BiLi6Sb in P4/mmm, tetragonal | r2SCAN meta-GGA | mass per unit volume 4.290 g/cc | mean distance to the closest neighbouring atom 2.853 Å | average distance d_avg from Sb to the 8 nearest atoms 2.846 Å | average distance d_avg from Bi to the 8 nearest atoms 2.875 Å
ordered ZrPtGe0.5Sn0.5 in R3m, rhombohedral | r2SCAN meta-GGA | mass per unit volume 10.25 g/cc | mean distance to the closest neighbouring atom 2.676 Å | lattice constant a 4.437 Å | c-axis length 21.77 Å | avg. 1NN shell distance (Zr site) 2.901 Å
Ag4LuLa3O4 in I4mm, tetragonal | r2SCAN meta-GGA | mass per unit volume 7.405 g/cc | mean distance to the closest neighbouring atom 2.475 Å | lattice constant a 5.621 Å | c-axis length 15.44 Å | average distance d_avg from La to the 4 nearest atoms 2.365 Å | average distance d_avg from Lu to the 4 nearest atoms 2.180 Å
Ag2InAu in P4mm, tetragonal | r2SCAN meta-GGA | mass per unit volume 11.63 g/cc | mean distance to the closest neighbouring atom 2.867 Å | lattice constant a 3.601 Å | c-axis length 5.810 Å | avg. 1NN shell distance (Ag site) 3.057 Å
F in P63/m, hexagonal | HSE06+D3 (remark: doubtful: the pseudopotential, basis or grid may have caused an error) | mass per unit volume 1.798 g/cc; vs observed: F2 (solid): density 1.9 g/cm³
Al3AuPd5Zr3 in Imm2, orthorhombic | r2SCAN meta-GGA | mass per unit volume 8.909 g/cc | mean distance to the closest neighbouring atom 2.716 Å | lattice constant a 4.619 Å | unit-cell edge length b 13.46 Å | c-axis length 6.499 Å | average distance d_avg from Au to the 8 nearest atoms 2.819 Å
AlNiGe in F-43m, cubic, +2.4% uniaxial strain along [110] | r2SCAN meta-GGA | mass per unit volume 5.953 g/cc | mean distance to the closest neighbouring atom 2.417 Å | shortest bond length from Ni to its first coordination sphere 2.417 Å | maximum first-shell bond length around nickel 2.443 Å | average strain perpendicular to the loading direction -0.636 %
Hg4Mg2SeS5 in Cm, monoclinic | HSE06 hybrid DFT | mass per unit volume 5.945 g/cc | mean distance to the closest neighbouring atom 2.498 Å | lattice constant a 7.202 Å | unit-cell edge length b 12.44 Å | c-axis length 6.798 Å | β (conventional cell) 90.06 degrees